DFT results

A sheet of HfPt3Se8 (+0.8% biaxial strain in its plane) was studied in PBE, where its CBM depth below vacuum equals 4.72 eV.

Within vdW-DF-C09, a sheet of ZrSSe (strained +0.8% along both in-plane axes) (remark: doubtful) is found to have a CBM depth below vacuum of 5.10 eV.

A sheet of GeSb2Se4 was studied in r2SCAN+rVV10 (remark: doubtful), where its CBM depth below vacuum equals 5.48 eV.

A sheet of ScSbTe<sub>3</sub> was studied in PBEsol, where its CBM depth below vacuum equals 4.88 eV.

A sheet of SnHfS<sub>4</sub> was studied in rSCAN, where its CBM depth below vacuum equals 6.26 eV.

Within PW91, a sheet of GeSe (strained -0.8% along both in-plane axes) is found to have a CBM depth below vacuum of 3.42 eV.

Within LDA, a sheet of HfSSe is found to have a CBM depth below vacuum of 5.29 eV.

A sheet of MoSeTe (ε<sub>yy</sub> = +1.5%, other strain components zero, y in-plane and ⊥ shortest lattice vector) was studied in HSE06@PBE (remark: doubtful), where its CBM depth below vacuum equals 3.94 eV.

Within r2SCAN, a sheet of In6Se5S (+2% uniaxial strain along a shortest lattice vector, other dimensions held) is found to have a CBM depth below vacuum of 4.44 eV.

Within r2SCAN+D3(BJ), a sheet of ordered In<sub>0.375</sub>Ga<sub>0.625</sub>Se (strained +2% along both in-plane axes) is found to have a CBM depth below vacuum of 3.96 eV.

A sheet of ordered W<sub>0.5</sub>Mo<sub>0.5</sub>O<sub>3</sub> was studied in HSE06@PBE (remark: doubtful), where its CBM depth below vacuum equals 6.42 eV.

A sheet of ordered AlSe<sub>0.5</sub>S<sub>0.5</sub> was studied in PBEsol, where its CBM depth below vacuum equals 3.98 eV.

A sheet of AlIn<sub>4</sub>GaTe<sub>3</sub>Se<sub>3</sub> (strained +0.75% along both in-plane axes) was studied in r2SCAN (remark: doubtful), where its CBM depth below vacuum equals 3.89 eV.

A sheet of Hf2Se3Te (+2.4% biaxial strain in its plane) was studied in PBE+SOC, where its CBM depth below vacuum equals 4.85 eV.

Within TPSS, a sheet of BiInSe<sub>3</sub> (strained +0.75% along both in-plane axes) (remark: doubtful) is found to have a CBM depth below vacuum of 4.61 eV.

Within HSE03, a sheet of SnSe is found to have a CBM depth below vacuum of 3.28 eV.

A sheet of WRe<sub>2</sub>S<sub>3</sub>Se<sub>3</sub> (strained -2% along both in-plane axes) was studied in HSE06@PBE (remark: doubtful), where its CBM depth below vacuum equals 4.06 eV.

Within PBE, a sheet of TiSSe (constrained to the SnSSe lattice) (remark: doubtful) is found to have a CBM depth below vacuum of 5.58 eV.

A sheet of GeSb<sub>2</sub>SeTe<sub>3</sub> (ε<sub>yy</sub> = +3.6%, other strain components zero, y in-plane and ⊥ shortest lattice vector) was studied in PBEsol (remark: doubtful), where its CBM depth below vacuum equals 5.39 eV.

Within PBE, a sheet of SnSe<sub>2</sub> is found to have a CBM depth below vacuum of 5.25 eV.

Within HSE06@PBE, a sheet of LaYGeI2 (-1.5% biaxial strain in its plane) (remark: doubtful) is found to have a CBM depth below vacuum of 4.29 eV.

Within HSE06@PBE, a sheet of In4TeSe2S (remark: doubtful) is found to have a CBM depth below vacuum of 4.02 eV.

Within r2SCAN, a sheet of ordered In<sub>0.5</sub>Ga<sub>0.5</sub>S (strained -1.5% along both in-plane axes) (remark: doubtful) is found to have a CBM depth below vacuum of 4.22 eV.

Within PBEsol, a sheet of Hf2TiSe6 (+2% uniaxial strain along a shortest lattice vector) is found to have a CBM depth below vacuum of 5.32 eV.